Formula & Symmetry & Method & Result \\
\hline
PtTa₂S₆ & C2/m, no. 12 & rev-vdW-DF2 & formation energy -0.93 eV/atom \\
MnVF₆ & P2₁/c, no. 14 & r²SCAN & largest atomic moment 4.05 μB; magnetisation 0.66 T; lead of parallel spins over the best other order 9 meV per magnetic atom \\
Hf₂Ni₂Sn & P4₂/mnm, no. 136 & r²SCAN & bulk modulus 155 GPa \\
TaCrSi & Pnma, no. 62 & r²SCAN & largest atomic moment 2.25 μB; magnetisation 0.00 T; size of the spin polarisation at Fermi level 0.0 %; lead of parallel spins over the best other order -126 meV per magnetic atom \\
NiScO2 & R-3m & r2SCAN+U & magnetic moment 0.00 μB/atom \\
NaNiCo2O6 & C2/m & r²SCAN & volume 11.2 Å³/atom \\
Sr₃La₆Co₂N₉ & I4/mmm, no. 139 & r²SCAN & density 6.08 g/cm³; energy above competing phases 4 meV/atom; cohesive energy 5.25 eV/atom; states at Fermi level 0.12 per eV per atom \\
As₂O₃ & P3̄m1, no. 164 & GGA-PBE & magnetic moment 0.00 μB/atom \\
LuHfNbO₆ & Cc, no. 9 & r²SCAN & magnetic moment 0.00 μB/atom \\
CsPO₃ & Pca2₁, no. 29 & r2SCAN+rVV10 & density 3.67 g/cm³; energy above competing phases 21 meV/atom; cohesive energy 5.05 eV/atom \\
CsPaSe₃ & Pm3̄m, no. 221 & DD-r2SCANH with spin-orbit coupling & excess of the least direct gap over the band gap by DD-r2SCANH 0.00 eV \\
KBC₇ & R3̄m, no. 166 & HSE & calculated band gap 0.70 eV \\